Formula & Space group & System & Method & Remark & Result \\
\hline
amorphous mixed oxide of indium, gallium and zinc in the atomic proportions 1:3:6 & - & O atom (bonded to 2 Ga and 1 Zn at 1.81 to 2.02 Å), sample 1, generated by quenching, no defect introduced & r2SCAN & such values missed their lab check; a learned potential made the glass; the sign means little, as η is near 1 & ¹⁷O quadrupolar coupling constant C_Q -4.09 MHz; asymmetry ηQ of the quadrupole coupling tensor 0.99 \\
diamond cubic Si & Fd-3m & Sn-vacancy complex (V_Si–Sn_Si), total magnetic moment 1 μB for q = -1 and 0 μB for q = -2 & HSE06 + one-dimensional multiphonon theory & it has rearranged away from the named sites; other routes probably dominate; such values missed their lab check badly, and real capture can be far faster & electron capture cross section by direct multiphonon emission at 300 K for the defect in charge state -1 4e-18 cm²; electron capture cross section by direct multiphonon emission at 150 K for the defect in charge state -1 5.9e-19 cm²; electron capture cross section by direct multiphonon emission at 450 K for the defect in charge state -1 1.1e-17 cm²; Cn (300 K, direct multiphonon capture, defect charge q = -1 before capture) 8.4e-11 cm³/s; Ea of the electron capture cross section around 300 K, defect initially in charge state -1 0.07 eV \\
wz-AlN:Zn,Hf with 8.33% Zn and 8.33% Hf as percentages of all cation sites & - & zero external stress, random alloy modelled by one Al40Zn4Hf4N48 SQS & PBEsol & - & ε⊥^S (static, E ⊥ c) 9.10; c-axis static dielectric constant, strain-clamped 12.20 \\
the gas-phase dissociative electron attachment e⁻ + Sn(OtBu)4 → Sn(OtBu)3⁻ + OtBu & - & - & B2GP-PLYP-D3(BJ)//ωB97X-D3(BJ) & not checked against measurements & thermodynamic threshold (T = 0 K) 0.48 eV \\
interstitial H in amorphous In-Ga-Zn oxide (In:Ga:Zn = 1:2:1) & - & 171-atom sample no. 5 & r2SCAN + transition-state theory & a learned potential made the glass; the activation energy is too high, to judge by measurements & common logarithm of the defect's diffusion coefficient in cm² s⁻¹, charge state +1, 100 °C -16.0; common logarithm of the defect's diffusion coefficient in cm² s⁻¹, charge state +1, 200 °C -13.0; common logarithm of the defect's diffusion coefficient in cm² s⁻¹, charge state +1, 300 °C -11.0; common logarithm of the defect's diffusion coefficient in cm² s⁻¹, charge state +1, 400 °C -9.7 \\
interstitial N in a stack of orthorhombic Hf0.5Zr0.5O2 between TiN(111) electrodes with 5.6 more O per nm² & - & interface 1, 1.5 Å from the electrode's surface plane, 6.3×10¹³ /cm² & HSE06 & one site in one model; the defect moves or rebonds away from this site; run without spin; only its sign was checked against measurements & Δφbn (positive if EWF rises) 0.12 eV \\
amorphous Al2O3 with 7.2 OH/nm² & - & reaction [C5H7O2]* + Mo(PhEt)2 → [C5H7O2]Mo(PhEt)* + PhEt (Mo(PhEt)2 = bis(ethylbenzene)molybdenum) at a full inhibitor layer of acetylacetone (enol) (bound by Hacac + OH* → C5H7O2* + H2O; 3.6 per nm²), 1.11 nm² supercell, gas pressure 10 Pa & transition-state theory on rev-vdW-DF2//r2SCAN+rVV10 & not checked against measurements; crowded by its periodic images; from a constrained structure, not a true saddle; one patch of a glass that a learned potential made; the slab has a lower form; the top may be a constrained point on the way into the layer; the true top may be higher; with estimated vibrations & Arrhenius activation energy of the reaction from the adsorbed state at 250 °C 2.47 eV; log10 of the rate constant from the adsorbed state in s⁻¹ at 250 °C -11.5 \\
polar orthorhombic HfO2 & Pca21 & Ti dopant on a Hf site (Ti_Hf), total magnetic moment 0 μB for q = 0 and 1 μB for q = -1 & r2SCAN + one-dimensional multiphonon theory with HSE06 coupling & depends on where the coupling is taken; such values missed their lab check badly, and real capture can be far faster & electron capture cross section by direct multiphonon emission at 300 K for the defect in charge state 0 8.2e-16 cm² \\
polar orthorhombic (Pca21) ZrO2 with Sr on 3.12% of the cation sites and compensating vacancies on 1.56% of the O sites & - & (001) film at -1% biaxial strain, one quasi-random Zr31SrO63 cell, uniform polarization reversal with the polar and spacer layers swapping roles & r2SCAN+rVV10 & not checked against measurements & transition-state energy for polarization switching, relative to the initial polar state 49.6 meV per formula unit; energy difference between the reversed and initial states at fixed dopant positions 24.9 meV per formula unit; spontaneous polarization Ps (half the switched charge along c) 52.1 μC cm⁻² \\
InGaZnO4 & P2/m & Ga on Zn's site next to Li on Zn's site, Ga and Zn ordered in rows, charge 0, atom: O with 2 Ga at 1.87 to 2.04 Å, 1 Zn at 1.96 Å and 1 Li at 1.97 Å, 2.0 Å from the defect & r2SCAN ΔSCF & such values missed their lab check & O 1s binding energy shift with respect to the corresponding site in the pristine bulk -0.36 eV; ΔEB(O 1s) relative to the perfect-crystal O site average -0.29 eV; O 1s BE shift due to initial-state effects, relative to the same lattice site in the pristine bulk -0.46 eV; screening contribution to the O 1s binding-energy shift with respect to the corresponding site in the pristine crystal 0.10 eV \\
O vacancy with added N near the amorphous HfO2/amorphous In2O3 interface & - & at a depth of 1.3 Å in amorphous In2O3 from interface 1 & r2SCAN & one site in one model; shallow levels aren't counted; includes a wider rearrangement of the stack & lowest-formation-energy charge state across the whole amorphous In2O3 band gap 4 e \\
free-standing (001) slab of polar orthorhombic (Pca21) ZrO2 with 6 cation layers & - & polarization along c, 1 Cl⁻ adsorbed on the positive surface and 1 H⁺ on the negative surface per 27 Å² cell & r2SCAN+rVV10 & not checked against measurements & mean M–(μ_2-Cl) bond distance on the face with positive bound charge 2.68 Å; mean net Bader charge of Cl coordinated to 2 metal atoms at the positive polar face -0.72 e; mean M–(μ_2-O) bond distance on the face with positive bound charge 1.99 Å; mean net Bader charge of O coordinated to 2 metal atoms at the positive polar face -1.27 e; mean M–(μ_3-O) bond distance on the face with positive bound charge 2.13 Å; mean net Bader charge of O coordinated to 3 metal atoms at the positive polar face -1.27 e \\
2H-AlN & - & C dopant on a N site (C_N), charge +1, spin 1, about C1 symmetry, nucleus: N with 4 Al at 1.87 to 1.90 Å, 3.05 Å from the atom with the most spin & DD-PBE0 on HSE06 geometries & - & isotropic hyperfine parameter A_iso of ¹⁴N 2.04 MHz; ¹⁴N anisotropic hyperfine constant b (A∥ = a + 2b) 1.72 MHz; quadrupolar coupling constant CQ for nitrogen-14 0.36 MHz; spin density integrated over the atom's Voronoi cell 0.059 electrons \\
the Σ3 (22-1)/(001)[1-10] asymmetric tilt grain boundary in CsCl-type NiAl & - & - & PBEsol & not checked against measurements & grain-boundary energy, γGB 0.600 J/m^2 \\
clean (111) surface of Pt & - & reaction Ru(dmbd)(CO)3 → Ru(dmbd)(CO)2* + CO* (dissociative adsorption; dmbd = 2,3-dimethylbutadiene), 1.07 nm² supercell & r2SCAN+rVV10 & not checked against measurements; its electronic state is in doubt & adsorption energy prior to reaction, negative for binding -3.08 eV; reaction energy with the separated reactants as the zero of energy, to the product -3.73 eV; reaction energy at the most stable site found, from separated reactants to product -4.36 eV \\
gas-phase reaction MoO2Br2 + Si(OCH3)(OSiH3)3 → MoO2(CH3O)Br + SiBr(OSiH3)3 & - & second reactant: a molecular model of a methoxy group; surface modeled: silica & transition-state theory with Eckart tunneling on PBE0-D3(BJ)//ωB97X-D3(BJ) & not checked against measurements; part of the path wasn't followed, so the barrier may be higher & log10 rate constant (cm3 molecule-1 s-1, 100 °C, high-P limit) -27.8; log10 rate constant (cm3 molecule-1 s-1, 200 °C, high-P limit) -25.6; log10 rate constant (cm3 molecule-1 s-1, 300 °C, high-P limit) -24.1; log10 rate constant (cm3 molecule-1 s-1, 400 °C, high-P limit) -23.0 \\